Calculated properties

[LDA] Pb3CdSn2Te3Se3 [Amm2, #38] (remark: doubtful: it includes the strain energy of another functional's geometry): energy of mixing from Pb3CdSn2Te6 and Pb3CdSn2Se6 in the Cmmm structure = 23.78 meV/atom